Simulation summary

HSE run on Be6Mn8Si6O24SeS in P23 (remark: not the ground state) finished: formation enthalpy = -2.56 eV atom⁻¹
LDA run on Ba2TiRuO6 in P4/mmm, neutral Ti-on-Ba antisite, 30-atom cell finished: density of states within about 0.4 eV of the Fermi energy = 0.349 states/eV per atom, spin polarization ratio near the Fermi energy = 3.57 %, total magnetic moment per cell = 1.111 Bohr magnetons, largest atomic spin magnetic moment = 0.513 Bohr magnetons